{"compound": "Cu2Nb", "space_group": "No. 191", "system": "Hf at the Nb position (Hf_Nb), 1 in 12", "method": "rMS-RPBEl", "remark": "doubtful: it includes the strain energy of another functional's geometry", "substitution energy [eV]": -0.6}